Simulation summary

cubic calcium fluoride
functional: HSE06@PBE
computed widest band gap in the vicinity of the Fermi level: 9.233 eV
computed energy separation between the highest filled and lowest empty states: 9.233 eV
measured: band gap 12.2 eV (fluorite, low temperature)

AlN2Sc, slab cut parallel to the (11-20) plane, about 8 Å thick ({110} on the underlying cubic axes)
functional: LAK
VBM depth below vacuum: 3.83 eV

rutile germanium dioxide (space group P42/mnm, #136), phosphorus dopant on an oxygen site, 1 in 16
functional: optB88-vdW
remark: doubtful: it includes the strain energy of another functional's geometry
energy of substitution: 6.38 eV

CoIn (space group Pm-3m, #221), (110)-oriented surface, 8.7 Å film
functional: DFT (PBEsol)
remark: doubtful
highest spin magnetic moment among all atomic sites: 0.626 μ_B

zinc sulfide (ZnS) (space group I-4m2, #119), phosphorus dopant on a sulfur site, under -1% of biaxial strain in the (001) plane, 12.5% P
functional: DFT (PBEsol)
unit-cell edge length a: 3.751 Å
lattice parameter c: 5.444 Å
mean dopant–neighbour distance over the 4 closest atoms: 2.292 Å
lattice volume change on a per-atom basis: 0.386 %

LaMg2Ni (space group Cmcm, #63)
functional: DFT-LDA
mean density of states in a window of roughly ±0.2 eV centred on EF: 0.610 states/eV per atom

NbS6W2, neutral sulfur-on-tungsten antisite defect (site 1 of 2) in a sheet, 27-atom cell, from the pure elements
functional: DFT (PBEsol)
E_form: 4.82 eV

iron diantimonide (FeSb2) (space group Pnnm, #58), (001)-oriented surface, 7.8 Å film
functional: WC
remark: doubtful
work function: 4.36 eV

HfTiZr2O8 (space group I-42m), neutral Hf-on-Zr antisite, 48-atom cell, from the pure elements
functional: r2SCAN+rVV10
E_form: -0.11 eV

Co2NiSi6 (space group Immm, #71), (100)-oriented surface, 7.6 Å film
functional: DFT (PBE)
E_surf: 1.58 J/m²

wurtzite MgO (space group P63mc), neutral Mg vacancy, 36-atom cell
functional: DFT (PBE)
total magnetization of the cell: 2 μ_B
highest spin magnetic moment among all atomic sites: 0.324 μ_B

MgO2Zn (space group R-3m, #166), neutral magnesium vacancy, 64-atom cell, from the pure elements
functional: PBEsol+D3(BJ)
remark: doubtful: it includes the strain energy of another functional's geometry
E_form: 7.57 eV

FeCr2S4 (space group I41/amd), Co substituting for Cr, 1 in 8
functional: PET-OMat-S (machine-learned potential)
energy of substitution: 0.82 eV

CoFe (space group Cmmm, #65)
functional: DFT (PBEsol)
unit-cell edge length a: 2.779 Å
length of lattice vector b: 3.975 Å
lattice parameter c: 3.939 Å
volumetric mass density: 8.761 g/cc
mean nearest-neighbour (NN) spacing: 2.410 Å
shortest interatomic distance: 2.410 Å
measured: CoFe (phase not stated): density 8.3 g/cm³ (Permendur, nominal 50% Co)

4H-germanium, (0001)-oriented surface, 13.3 Å film, hydrogen-capped
functional: rev-vdW-DF2
remark: doubtful: it includes the strain energy of another functional's geometry
surface energy referenced to the bulk and molecular H2: 0.466 J/m²

beta-Ag2Te (space group P21/c), (010) surface, 6.6 Å film
functional: DFT-LDA
remark: doubtful: it includes the strain energy of another functional's geometry
E_surf: 0.42 J/m²

GaSe, sheet, under -0.8% of biaxial strain in its plane
functional: revPBE+D3(BJ)
E_vac − E_CBM: 3.39 eV

CoNi2Si6 (space group P-3m1, #164), (11-20)-oriented surface, 5.7 Å film
functional: DFT (PBE)
work function: 4.95 eV

L21 InMnNi2, (110)-oriented surface, 4.2 Å film
functional: RPBE
mean density of states in a window of roughly ±0.2 eV centred on EF: 0.663 states/eV per atom
spin polarisation near the Fermi level: -14.31 %
highest spin magnetic moment among all atomic sites: 3.912 μ_B

manganese telluride (MnTe) (space group P-3m1, #164)
functional: DFT (PBE)
mean density of states in a window of roughly ±0.4 eV centred on EF: 0.432 states/eV per atom
spin polarisation near the Fermi level: 0.72 %
highest spin magnetic moment among all atomic sites: 3.760 μ_B
measured: MnTe (NiAs type, P63/mmc): ordered moment 5 μB (for Mn)

rock-salt cesium fluoride (space group Fm-3m, #225), (110)-oriented surface, 17.1 Å film
functional: HSE06 hybrid DFT
VBM depth below vacuum: 6.56 eV

Ga2SeS (space group P3m1), sheet, 1 layer
functional: HSE06@PBE
remark: doubtful
E_vac − E_CBM: 3.55 eV

Ge3Si2Sn (space group Pmn21, #31)
functional: r2SCAN meta-GGA
enthalpy of formation: 0.06 eV/atom

CdO (space group Fm-3m), (001) surface, 14.1 Å film
functional: optB86b-vdW
mean density of states in a window of roughly ±0.2 eV centred on EF: 0.203 states/eV per atom